Calculated properties

DFT-PBE predicts that TiTaAl2 (P2/m) has a lattice constant a of 5.041 angstrom, a lattice parameter b of 2.855 angstrom, a unit cell dimension c of 5.095 angstrom, a ρ_calc of 6.901 g/cc, an avg. NN distance rNN of 2.838 angstrom and a lattice parameter β (conventional cell) of 111.9 degrees. DFT-PBE predicts that CaGe2 (P-3m1) (remark: doubtful) has a VRH shear modulus G of 22.84 GPa, a polycrystalline Young's modulus (Hill) of 59.47 GPa, a Poisson's ratio (Hill) of 0.302, a polycrystalline P-wave velocity of 4.302 km/s, an isotropic aggregate VS of 2.292 km/s and a θD from elastic constants of 265.8 K.